DFT results

crystal, system, theory, remark, result
BF/Ru(0001), -, optB88-vdW//rev-vdW-DF2, the same calculation in rev-vdW-DF2 missed its lab check, "formation energy (against BH3(g), HF(g) and H2(g)) -2.84 eV"
interstitial O in amorphous InGaZnO4, "at a site where it rests at charge 0 as a peroxide ion, with O bonded to Ga at 1.99 Å, Zn at 2.06 Å, In at 2.30 Å, and O bonded to Zn at 1.99 Å, Zn at 2.20 Å, Fermi level at the conduction band minimum, against ½O2", DD-PBE0, "a learned potential made the glass; not checked against measurements, and a related check on crystals missed; a single hole may be bound too weakly; one site in one model", formation energy (charge -1) -0.30 eV